{"formula": "NpAcNa2O6", "sg": "P21/c, no. 14", "xc": "r2SCAN shifted to the HSE06 gap+SOC", "refractive index at 18° from [001] at a wavelength of 589 nm": 2.08, "refractive index at 589 nm in a direction 16° from the a axis": 2.08, "real part of the refractive index for E ∥ b at 589 nm": 2.09}
{"formula": "Sn2Ga2Au7Ag", "sg": "I4/mmm, no. 139", "xc": "r2SCAN", "partial DOS of Ag 4d states at EF per eV and Ag atom": 0.038, "partial DOS of Au 5d states at EF per eV and Au atom": 0.073, "partial DOS of Ga 4s states at EF per eV and Ga atom": 0.068, "partial DOS of Ga 4p states at EF per eV and Ga atom": 0.45, "partial DOS of Sn 5s states at EF per eV and Sn atom": 0.072, "partial DOS of Sn 5p states at EF per eV and Sn atom": 0.48}